DFT results

DD-r²SCANH with spin-orbit coupling predicts that NaLiGa₂Te₄ in C2, #5 has a lowest direct band-to-band transition energy minus band gap in DD-r2SCANH of 0.00 eV.
DD-r²SCANH with spin-orbit coupling predicts that Sr2AlVO6 in Fm-3m has a lowest direct band-to-band transition energy minus band gap in DD-r2SCANH of 0.11 eV.
DD-r²SCANH with spin-orbit coupling gives scheelite-type CaZnF₄ a lowest direct band-to-band transition energy minus band gap in DD-r2SCANH of 0.00 eV.
DD-r²SCANH with spin-orbit coupling predicts that Zn2NBr in I-42d has a lowest direct band-to-band transition energy minus band gap in DD-r2SCANH of 0.00 eV.